[DFT (PBEsol)] In4P3As [Pmm2, orthorhombic], Sn_As center, 1 in 4: energy of substitution = 1.49 eV
[DFT (r2SCAN)] lanthanum orthoantimonate [C2/c, monoclinic], Bi_La center, 1 in 8: energy of substitution = 6.42 eV
[HSE06+D3(BJ)] Sb2Se2Te [R3m, rhombohedral], Cl_Se center (6-fold site), 1 in 14 (remark: doubtful: it includes the strain energy of another functional's geometry): energy of substitution = 0.15 eV
[hybrid DFT (HSE06)] Pd7ZnAs2Te2 [C2/m, monoclinic], Pt_Pd center (6-fold site), 1 in 28 (remark: doubtful: it includes the strain energy of another functional's geometry): energy of substitution = -0.14 eV
[SevenNet-l3i5 (machine-learned potential)] Cs3PtO4 [I4/mmm, tetragonal], N_O center, 1 in 16: energy of substitution = 3.52 eV
[r2SCAN+rVV10] In2GaP2As [Cm], Pb substituting for In (next to 1 As and 3 P), 1 in 12 (remark: doubtful: it includes the strain energy of another functional's geometry): energy of substitution = 1.73 eV
[rev-vdW-DF2] PdNiGe [P4/nmm, tetragonal], Mn_Ni center, 1 in 8 (remark: doubtful: it includes the strain energy of another functional's geometry): energy of substitution = 1.06 eV
[DFT (PBEsol)] Ti4GaC2S [P-6m2, hexagonal], Zn_Ga center, 1 in 4: energy of substitution = 0.97 eV
[hybrid DFT (HSE06)] Al2PAs [R3, rhombohedral], Si_P center (site 1 of 2), 1 in 8 (remark: doubtful: it includes the strain energy of another functional's geometry): energy of substitution = 2.26 eV
[DFT (r2SCAN)] YScPt4Al2 [P-6m2, hexagonal], Sn_Al center, 1 in 8: energy of substitution = 1.00 eV
[DFT (r2SCAN)] GaAl4P4As [I-4], Te substituting for P, 1 in 16: energy of substitution = 1.75 eV
[DFT (PBEsol)] magnesium orthogermanate [Fd-3m, cubic], B_Ge center, 1 in 8: energy of substitution = 2.30 eV
[DFT (PBEsol)] TiFeO4 [I-4m2, tetragonal], Os_Fe center, 1 in 5 (remark: doubtful): energy of substitution = 0.34 eV
[optB88-vdW] HfVGa [Imma, orthorhombic], W_V center, 1 in 12 (remark: doubtful: it includes the strain energy of another functional's geometry): energy of substitution = 0.25 eV
[DFT (r2SCAN)] CuPS [Pnma, orthorhombic], Se_P center, 1 in 8: energy of substitution = 1.24 eV
[rVV10] HfZrTiTe6 [P3m1, trigonal], Y_Hf center, 1 in 4: energy of substitution = -0.85 eV
[BEEF-vdW] TaMo3 [P4/nmm, tetragonal], W_Ta center, 1 in 8 (remark: doubtful: it includes the strain energy of another functional's geometry): energy of substitution = 0.52 eV
[DFT (PBEsol)] TaIr5Al4 [P4/mmm, tetragonal], Ti_Ta center, 1 in 4 (remark: doubtful): energy of substitution = -0.25 eV
[PET-OMat-S (machine-learned potential)] LaYAl2 [P4/mmm, tetragonal], Pb_Al center, 1 in 16: energy of substitution = 0.01 eV
[DFT (r2SCAN)] lanthanum aluminum germanide [P6_3/mmc, hexagonal], Sr_La center (site 1 of 2), 1 in 12: energy of substitution = 0.67 eV
[r2SCAN+SOC] PtAu2Sn3 [R-3c, rhombohedral], Ga_Sn center, 1 in 12 (remark: doubtful: it includes the strain energy of another functional's geometry): energy of substitution = -0.04 eV
[DFT (PBEsol)] YRh2Ga2 [Cmme, orthorhombic], Sn_Ga center (4-fold site), 1 in 12: energy of substitution = 0.33 eV
[r2SCAN+D3(BJ)] BiTe2Br4 [P-1, triclinic], Sb_Te center (site 2 of 2), 1 in 8: energy of substitution = 0.23 eV
[hybrid DFT (HSE06)] Ta15Nb [Cmmm], Ti substituting for Ta (site 2 of 7), 1 in 45: energy of substitution = 0.28 eV